- cubic ordered LiZnAs$_{0.75}$P$_{0.25}$ [P$\bar{4}$3m]: LDA (remark: doubtful) total (electronic + ionic) dielectric constant 17
- CaMg2As2 [C2/m]: GGA-PBE total (electronic + ionic) dielectric constant 16